Calculated properties

We ran PBE0-D3(BJ)/SMD//B3LYP-D4 on the aqueous cleavage of the Si-N bond of Si(NHSiH3)2(NH2)-NHSiH3 (a cluster model of silicon nitride) by HF (3 further explicit waters, etchant at 1 mol/L, associative path) (remark: this method missed its lab check; probably overstates the barrier, as another protonated group would leave first; ωB97M-V's Si-N barriers are far below those from measured etch rates) and found that its Gibbs energy barrier at 25 °C (largest rise from the reactants or any minimum reached first) is 60.9 kJ/mol and its log10 of the Eyring rate per bond in s⁻¹ (25 °C, 1 mol/L of etchant) is 2.1. When the gas-phase dissociative ionization e⁻ + InHMe → InH + CH3⁺ + 2 e⁻ is calculated with B2GP-PLYP-D3(BJ)//ωB97X-D3(BJ) (remark: not checked against measurements), the thermochemical threshold energy at 0 K is 10.82 eV. We ran r2SCAN on r2SCAN+rVV10 geometries on one CO molecule in glassy phosphosilicate network of composition Si32P4O74 with 0.125 P atoms per Si (lowest-energy site in one cell, centered 3.19 Å from the nearest atom of the pristine glass, shortest contact C–O 3.13 Å) (remark: not checked against measurements; the glass is a bond-switching model) and found that its solution energy (from the free gas, negative if bound) is -0.11 eV. When the first-order saddle point along the gas-phase oxidative-addition pathway from Co(CO)3 + HCl to CoHCl(CO)3 (doublet pathway) is calculated with ωB97X-D3(BJ), the magnitude of the imaginary frequency is 412 cm-1, the total Hirshfeld charge on the first reactant's atoms is -0.15 e and the net spin population on the first reactant's atoms is 0.99. We ran r2SCAN+rVV10 on the reaction HfCp(NMe2)3 → Hf(C5H5)(NMe2)2* + NMe2* (HfCp(NMe2)3 = (cyclopentadienyl)tris(dimethylamido)hafnium) at a full inhibitor layer of 1,3-dimethylimidazol-2-ylidene (bound by IMe → C5H7N2* + ½ H2; 3.8 per nm²), less one molecule per cell, on bare Ru(0001) slab (surface cell area 1.57 nm²) (remark: not checked against measurements) and found that its transition-state energy (relative to the separated reactants) is 1.74 eV, its activation barrier (from the adsorbed state) is 2.89 eV and its shift of the transition-state energy by the inhibitor (inhibited less uninhibited surface, each at its best site) is 4.22 eV. We ran harmonic transition-state theory on optB88-vdW//rev-vdW-DF2 on the reaction CH3C(O)NCH2* + O* → CH3C(O)NCH* + OH* on Cu(111) (remark: the same calculation in rev-vdW-DF2 missed its lab check on barriers) and found that its log10 of the forward rate constant in s⁻¹ (200 °C, per site at unit coverages) is 3.6, its log10 of the forward rate constant in s⁻¹ (300 °C, per site at unit coverages) is 5.3, its log10 of the forward rate constant in s⁻¹ (400 °C, per site at unit coverages) is 6.6 and its log10 of the backward rate constant in s⁻¹ (300 °C, per site at unit coverages) is 6.6. When the aqueous reaction in which HO2⁻ oxidizes the silicon–silicon bond of SiHF-Si on an edge of the hydrogen-capped ten-silicon cage representing the silicon (100) face (1 M etchant, +3 explicit H2O, multi-step oxidation) is calculated with ωB97M-V/SMD//B3LYP-D4 (remark: this method missed its lab check; no saddle was found, so a constrained structure stands in for it), the electronic energy of the first transition state relative to the separated reactants (Si-O forms) is -29.0 kJ/mol. We ran RPBE//r2SCAN+rVV10 on the removal of one surface atom as H2O(g) on HF/SiO2(0001) (α-quartz, 4.9 molecules nm⁻² adsorbed on the clean siloxane-bridged surface) (1.44 nm² supercell) (remark: not checked against measurements; a rebuilt layer, which a real surface needn't reach; an upper bound) and found that its removal energy (at the easiest site found, with any ligands taken from the surface) is 0.84 eV. When one O atom captured by the Hf monovacancy in hafnium nitride (Fm-3m) (O with 3 Hf and 4 N neighbors, incl. Hf vacancy formation, μ_O from H2O with H2 as product, μ_Hf from pure Hf) is calculated with PBEsol on rescaled r2SCAN geometries (remark: not checked against measurements; a site further from the vacancy may bind it more), the solution energy (without zero-point energy) is 4.32 eV and the solution energy (with zero-point energy from r2SCAN) is 4.13 eV. When the v_Al–B_Al center in wurtzite aluminum nitride (charge 0, spin 3/2, about C1 symmetry, nucleus: Al with 4 N at 1.86 to 1.93 Å, 3.57 Å from the atom with the most spin) is calculated with r2SCAN on HSE06 geometries (remark: the isotropic part lacks core polarization), the isotropic ²⁷Al hyperfine coupling a is -8.78 MHz and the axial ²⁷Al hyperfine coupling b (A∥ = a + 2b) is 0.31 MHz. When a free-standing (001) film of 6 cation layers cut from monoclinic (P21/c) Hf0.5Zr0.5O2 (Hf and Zr in alternate planes, with 1 NH3 taken up on each face per 27 Å² cell) is calculated with r2SCAN on r2SCAN+rVV10 geometries (remark: not checked against measurements; sensitive to the arrangement of H), the magnitude of the difference between its faces' vacuum levels is 0.15 eV. When the aqueous equilibrium [PtCl(OH)3(H2O)2] + Cl⁻ + H⁺ ⇌ [PtCl2(OH)2(H2O)2] + H2O is calculated with DLPNO-CCSD(T)/CBS//B3LYP-D4 plus ωB97M-V/SMD solvation with no outer waters and a literature proton hydration energy (remark: not checked against measurements, and ωB97M-V/SMD's mean absolute error on binding constants is 8.1 log units), the log10 of the equilibrium constant at 25 °C is 14.7. We ran r2SCAN+rVV10 on the band of the rock of CH3 bonded to N (mixed with the rock of CH3 bonded to C; the higher in wavenumber of 2 such; 3 modes per cell) at the reacting site after the step O-H* + Hf(NEtMe)4 → O-Hf(NEtMe)3* + HNEtMe on Si(100)-2×1 saturated with one OH and one H per dimer (OH groups aligned on one side of the row) (1.2 nm² surface cell) (remark: the product may have lower forms) and found that its harmonic wavenumber of the band's lowest mode is 1226 cm-1, its harmonic wavenumber of the band's highest mode is 1255 cm-1, its harmonic wavenumber (as seen by a field normal to the surface) is 1254 cm-1 and its harmonic wavenumber (as seen by a field parallel to the surface) is 1244 cm-1. When an Ir atom inserted into amorphous HfSiO4 (total charge +3, EF halfway between the band edges, sample mean over cells with the metal at each cell's lowest-energy site) is calculated with r2SCAN+rVV10 on r2SCAN geometries (remark: not checked against measurements; a learned potential made the glass), the solution energy (against bulk Ir) is 5.33 eV and the solution energy (against a free Ir atom) is -2.25 eV. We ran rev-vdW-DF2 on the reaction Rh(cyclo[CH2CHCHCHCHCH])(EtCp)* → Rh(EtCp)* + cyclo[CH2CHCHCHCHCH]* on Rh(211) (remark: this method missed its lab check; a bond is so stretched that an adsorbate may be little more than its pieces) and found that its activation barrier from the adsorbed reactant is 0.29 eV. When an O atom (bonded to 3 In and 1 Zn; 2.99 Å from the defect) at an O vacancy holding one H (charge -1; as H on metal; the missing O was bonded to 2 In and 1 Ga; nearest metals In at 2.0 Å, In at 2.3 Å, Ga at 2.4 Å, Ga at 3.0 Å and Zn at 3.5 Å) in a-In–Ga–Zn–O with cation ratio In:Ga:Zn = 3:1:2 is calculated with LAK on r2SCAN geometries (remark: such values missed their lab check; a learned potential made the glass; metals trap two of the electrons, and in HSE06 such forms are almost never as stable as charge +1), the quadrupole coupling C_Q of ¹⁷O is 3.73 MHz. When gaseous ReI5 (name: rhenium pentaiodide) is calculated with ωB97X-D3(BJ), the shortest Re-I distance (center to ligand) is 2.528 Å, the longest Re-I distance (center to ligand) is 2.601 Å, the smallest I-Re-I angle is 90 degrees and the largest I-Re-I angle is 180 degrees. When wurtzite Al0.75Sc0.25N with In on 8.33% of the cation sites (stress-free, one quasi-random Al32Sc12In4N48 cell) is calculated with hybrid DFT (HSE06), the static permittivity perpendicular to c (at fixed strain) is 9.16 and the static permittivity along c (at fixed strain) is 11.93. We ran r2SCAN with semicore states on an O atom (bonded to 3 In at 2.03 to 2.08 Å) in amorphous oxide of In and Zn in the atomic ratio 5:1 (defect-free, melt-quenched sample 1) (remark: such values missed their lab check; a learned potential made the glass) and found that its quadrupole coupling C_Q of ¹⁷O is 4.88 MHz. We ran r2SCAN on r2SCAN+rVV10 geometries on intact adsorbed SiMe3(NHSiMe3) on clean α-Al2O3(0001) (adsorption density 0.73 nm⁻²) and found that its shift of the vacuum level by the adsorbate (relative to the adsorbate-free surface) is -0.76 eV. We ran ωB97M-V on the gas-phase reaction SnI4 + NH3 → SnI3(NH2) + HI and found that its magnitude of the transition state's imaginary frequency is 496 cm-1, its N-H distance in the transition state (breaking bond) is 1.491 Å, its Sn-I distance in the transition state (breaking bond) is 4.227 Å, its I-H distance in the transition state (forming bond) is 1.767 Å and its Sn-N distance in the transition state (forming bond) is 2.059 Å. We ran DFT (PBEsol) on the Σ3 (111)[1-10] symmetric tilt CSL boundary in CsCl-type IrAl with Al substituted by W (Γ = 1/0.62 atoms/nm²) (remark: not checked against measurements; the fracture surfaces are metastable) and found that its Rice-Wang change in the work of separation per solute atom (negative if embrittling) (solute left where the cleavage finds it) is 1.78 eV. We ran PBEsol ΔSCF on r2SCAN+rVV10 geometries on a surface Ni atom (bonded to H, 6 Al and 4 Ni, and to Al of the adsorbate; 0.1 Å above the adsorbate-free surface's top heavy atom; one of 2 alike) beside intact adsorbed AlH3(NMe3) on bare NiAl(110) surface (adsorption density 1.08 nm⁻²) (remark: its lab check passed, but had no case like this) and found that its core-level Ni 2p3/2 binding energy (from the Fermi level, calibrated to one measured line) is 853.19 eV and its core-level Ni 2p3/2 binding-energy shift (relative to the substrate's own line) is 0.32 eV. When gaseous HfF4(OH2)⁺ (doublet, in loosely held pieces, cation of: aquatetrafluorohafnium) is calculated with ωB97X-D3(BJ) (remark: DFT may falsely share the charge between the ion's pieces), the Hirshfeld charge on the Hf atom is 1.19 e, the least positive Hirshfeld charge on one F atom is -0.22 e, the most positive Hirshfeld charge on one F atom is -0.14 e, the Hirshfeld spin population on the Hf atom is 0.00 and the Hirshfeld spin population on each F atom is 0.00.